Formula, Functional, Remark, Result
amorphous Al46Hf19La18Zr17 oxide, r2SCAN+rVV10, a learned potential made the glass, mass per unit volume 5.571 g/cm³; Young's modulus 115.683 GPa; average number of nearest neighbors per cation 5.652; average bond distance 2.096 Å; per-atom formation energy -3.514 eV atom⁻¹
amorphous Ni₇₀Si₃₀, DFT (r2SCAN), a learned potential made the glass, mass per unit volume 7.545 g/cm³; average atomic coordination 11.927; average bond distance 2.468 Å; per-atom formation energy -0.382 eV atom⁻¹
amorphous As₁₀Ge₃₀Se₆₀, a learned potential, -, density (d) 4.197 g/cm³; total atom concentration 32.971 atoms/nm³; average coordination number Z 2.708
amorphous Se₅₂Te₂₁As₁₈P₉, r2SCAN+rVV10, a learned potential made the glass, mass per unit volume 4.600 g/cm³; Young's modulus 17.547 GPa; average atomic coordination 2.310; average bond distance 2.461 Å; per-atom formation energy 0.020 eV atom⁻¹
amorphous As₂₀Te₈₀, r2SCAN+rVV10, a learned potential made the glass, volumetric mass density 5.64 g/cm³
"amorphous SiO₂–ZnO (71 mol% SiO₂, 29 mol% ZnO)", r2SCAN+rVV10, a learned potential made the glass, mass per unit volume 2.865 g/cm³; Young's modulus 63.618 GPa; average number of nearest neighbors per cation 3.964; average bond distance 1.721 Å; per-atom formation energy -2.629 eV atom⁻¹
amorphous Fe₅₁P₂₃Co₁₈B₈, DFT (r2SCAN), a learned potential made the glass, volumetric mass density 7.08 g/cm³
amorphous Ge₃₉Se₂₄Sb₂₁S₁₆, r2SCAN+rVV10, a learned potential made the glass, mass per unit volume 4.826 g/cm³; Young's modulus 35.001 GPa; average atomic coordination 3.003; average bond distance 2.515 Å; per-atom formation energy -0.078 eV atom⁻¹
"amorphous TiO₂–PbO (62 mol% TiO₂, 38 mol% PbO)", r2SCAN+rVV10, a learned potential made the glass, mass per unit volume 5.906 g/cm³; Young's modulus 63.289 GPa; average number of nearest neighbors per cation 5.530; average bond distance 2.164 Å; per-atom formation energy -2.732 eV atom⁻¹
amorphous B₂₀Co₈₀, DFT (r2SCAN), a learned potential made the glass, volumetric mass density 8.38 g/cm³
amorphous Te₅₂Sb₃₃Se₁₅, r2SCAN+rVV10, a learned potential made the glass, mass per unit volume 5.726 g/cm³; Young's modulus 19.645 GPa; average atomic coordination 2.630; average bond distance 2.837 Å; per-atom formation energy -0.026 eV atom⁻¹
amorphous Mo59Nb25Ti16, DFT (r2SCAN), a learned potential made the glass; some cells are partly ordered, volumetric mass density 8.64 g/cm³
amorphous As₃₉Te₃₄S₂₇, r2SCAN+rVV10, a learned potential made the glass, mass per unit volume 4.509 g/cm³; Young's modulus 18.027 GPa; average atomic coordination 2.427; average bond distance 2.492 Å; per-atom formation energy 0.035 eV atom⁻¹
amorphous Sb10Si7Te83, a learned potential, -, density (d) 5.622 g/cm³; total atom concentration 28.204 atoms/nm³; average coordination number Z 2.700
amorphous Se₄₆In₂₀S₂₀Te₁₄, r2SCAN+rVV10, a learned potential made the glass, mass per unit volume 4.828 g/cm³; Young's modulus 23.903 GPa; average atomic coordination 2.940; average bond distance 2.589 Å; per-atom formation energy -0.230 eV atom⁻¹
amorphous Al39Ba25Zr20Si16 oxide, r2SCAN+rVV10, a learned potential made the glass, volumetric mass density 4.13 g/cm³